{"formula": "Ge1 Ni1 Pt1 Si1", "sg": "P4mm, tetragonal", "xc": "TM", "E_f [eV/atom]": -0.43}
{"formula": "Ni7Au2 intermetallic", "sg": "P-31m, trigonal", "xc": "PBEsol", "E_f [eV/atom]": 0.13}
{"formula": "Au2RuBr6 (gold ruthenium bromide)", "sg": "R-3, rhombohedral", "xc": "SevenNet-l3i5 (machine-learned potential)", "remark": "doubtful: it includes the strain energy of another functional's geometry", "E_f [eV/atom]": -0.18}
{"formula": "LaRuGeSi", "sg": "P21/m", "xc": "LDA", "remark": "doubtful: it includes the strain energy of another functional's geometry", "E_f [eV/atom]": -0.85}
{"formula": "Cu3BiTe4 (copper bismuth telluride)", "sg": "C2/m, monoclinic", "xc": "PBEsol", "E_f [eV/atom]": 0.01}
{"formula": "C1 S1 Sc1 Y1", "sg": "P63mc, hexagonal", "xc": "PET-OMAD-S (machine-learned potential)", "E_f [eV/atom]": -1.35}
{"formula": "ordered Ti0.5Zr1.5Si0.5Ge0.5", "sg": "P-6m2, hexagonal", "xc": "PBEsol", "E_f [eV/atom]": -0.64}
{"formula": "FeAu7 intermetallic", "sg": "I4/mmm, tetragonal", "xc": "HSE06", "E_f [eV/atom]": 0.00}
{"formula": "Rb5CuBiSb (rubidium copper bismuth antimonide)", "sg": "R3m, rhombohedral", "xc": "PBEsol", "E_f [eV/atom]": -0.30}
{"formula": "As3 Mg3 Pb2 Sb3 Sn1", "sg": "Cm, monoclinic", "xc": "HSE06", "E_f [eV/atom]": -0.22}
{"formula": "As1 C4 Hf1 Zr7", "sg": "R3m, rhombohedral", "xc": "MACE-MPA-0 (machine-learned potential)", "E_f [eV/atom]": -0.70}
{"formula": "ordered Sc0.25In0.25Al0.5N", "sg": "P4/mmm, tetragonal", "xc": "WC", "remark": "doubtful: it includes the strain energy of another functional's geometry", "E_f [eV/atom]": -1.12}
{"formula": "Cl4 In1 O1 W1", "sg": "C2/m, monoclinic", "xc": "r2SCAN+rVV10", "E_f [eV/atom]": -1.32}
{"formula": "Ta4Pd4AgAu3 intermetallic", "sg": "C2, monoclinic", "xc": "PBEsol", "E_f [eV/atom]": -0.30}
{"formula": "CaPdSn6 intermetallic", "sg": "P4/mmm, tetragonal", "xc": "WC", "E_f [eV/atom]": -0.27}
{"formula": "Sc3FeIn intermetallic", "sg": "Pm-3m, cubic", "xc": "HSE06", "remark": "doubtful: it includes the strain energy of another functional's geometry", "E_f [eV/atom]": 0.14}